1. Mo3TiN4 (Pm-3m), on the lattice of Hf3TiN4: PBEsol (remark: doubtful) electronic density of states near the Fermi level (within about 0.2 eV) 0.863 states/eV per atom